ωB97M-V/SMD//B3LYP-D4 gives the cleavage of the Zr–O bond by aqueous HF₂⁻ in the Zr(OH)₃-OZr(OH)₃ cluster model of ZrO₂ (1 M etchant, 2 more waters treated explicitly, bond from the metal to the incoming group forms first) (remark: this method missed its lab check; includes the metal's uptake of water; the metal may hold too few waters; forms with a further bridge, which can be much lower, were left out) a Gibbs free energy at 25 °C of the 3rd intermediate (bond uncleaved, newly coordinated non-aqua ligand on the metal) minus that of the isolated reactants of -150.0 kJ/mol, a ΔG(isolated reactants → Zr–O cleavage TS4) at 25 °C of -88.8 kJ/mol and a Gibbs free energy of the product complex relative to the separated reactants at 25 °C of -101.7 kJ/mol.

r2SCAN predicts that an O atom (bonded to 3 Ga; 3.07 Å from the defect) at an O vacancy with two H 4.0 and 5.8 Å away (charge +2; as one H on metal and a hydroxyl; the missing O was bonded to 3 Ga; the metals nearest to the vacant site are Ga at 2.1 Å, Ga at 2.2 Å, Ga at 2.6 Å, Ga at 2.8 Å and Ga at 3.0 Å) in amorphous In-Ga oxide (In:Ga = 1:5) (remark: such values missed their lab check; a learned potential made the glass; includes a lasting rearrangement of the glass) has a ¹⁷O quadrupolar coupling constant C_Q of 6.32 MHz and an electric-field-gradient (EFG) asymmetry η of 0.48.

HSE06 ΔSCF on r²SCAN geometries predicts that an O atom (neighbours Ga at 1.90 Å (which has 4 O), Zn at 2.07 Å (5 O), In at 2.08 Å (4 O), Zn at 2.08 Å (3 O); 2.57 Å from the defect) at interstitial H (charge -1; as H on metal; nearest metals Zn at 1.6 Å, In at 2.1 Å, In at 2.6 Å, In at 3.0 Å and In at 3.4 Å) in amorphous In-Ga-Zn oxide (In:Ga:Zn = 2:1:2) (remark: not checked against measurements; a learned potential made the glass; usually not the lowest form at this charge; without the cell's charged background, about 0.2 eV higher per unit of positive charge) has an O 1s core-level shift (CLS) from the mean O binding energy in the pristine film of -0.03 eV.

RPBE on rescaled r²SCAN geometries predicts that an additional Ar atom in a-Ti₃₇Al₂₇C₃₆ (mean over sampled cells, zero-point vibrations neglected) (remark: not checked against measurements; a saddle's energy may be too low, if the glass itself settled; an unconverged hop may be higher; leaves out a cell with no converged saddle; for H in metallic glasses such barriers are mostly above the measured ones; a learned potential made the glass) has a permeation barrier per Ar atom with respect to Ar gas of 6.72 eV.

HSE06//r²SCAN+rVV10 predicts that initially unpassivated, dimerized silicon (100) in the buckled p(2×2) structure, after adsorbing 1.7 sulfur atoms per nm² (surface unit cell of 1.18 nm²) (remark: r2SCAN+rVV10 missed its lab check on level shifts) has an Ev of the slab's upper half relative to E_vac of -5.66 eV and a local LUMO energy in the slab's upper half (vacuum level as zero) of -4.69 eV.

LAK ΔSCF on r²SCAN geometries gives a Ga atom (with a share of the trapped electrons; neighbours O at 1.90, 1.91 and 1.97 Å; nearest metal In at 2.93 Å; 3.04 Å from the defect) at interstitial H (charge -1; as a hydroxyl; nearest metals Ga at 2.4 Å, In at 2.7 Å, Ga at 3.0 Å, Ga at 3.3 Å and Ga at 3.4 Å) in amorphous In-Ga-Zn-O (In:Ga:Zn = 1:4:1) (remark: not checked against measurements; a learned potential made the glass; metals trap two of the electrons, and in HSE06 such forms are almost never as stable as charge +1; includes a lasting rearrangement of the glass; without the cell's charged background, about 0.2 eV higher per unit of positive charge) a Ga 2p core-level shift (CLS) from the mean Ga binding energy in the pristine film of -0.33 eV.

rev-vdW-DF2//r²SCAN+rVV10 gives the reaction O-TiF3* + H2O → O-TiF2(OH)* + HF (co-reactant's ligand exchange; following O-H* + TiF4 → O-TiF3* + HF; the grafted Ti is bonded to one O and one OH of the surface) on hydroxylated anatase TiO2(001), with 4.7 terminal OH per nm² (1.28 nm² cell) (remark: not checked against measurements) an adsorption energy prior to reaction, negative for binding of -0.58 eV, an E(separated products) − E(separated reactants) of 0.44 eV, an overall reaction energy at the best site found, separated reactants to separated products of 0.20 eV, an E(adsorbed products) − E(separated reactants), before desorption of 0.07 eV and an energy required to desorb the gaseous product of 0.37 eV.

optB88-vdW//rev-vdW-DF2 predicts that HCHO* → CH₂* + O* on Ir(111) precovered with 7.8 CO/nm² (1.03 nm² surface supercell) (remark: the same calculation in rev-vdW-DF2 missed its lab check on clean surfaces' barriers; the layer rearranges into a higher form than its reference, and a lower one may exist) has an energy barrier for the surface reaction from the adsorbed initial state of 1.10 eV, an ETS − E(separately adsorbed products) of 0.94 eV, a TS energy vs. gas-phase reactant of 0.43 eV and a ΔEa,app (covered − clean), with gas-phase reference states of 0.51 eV.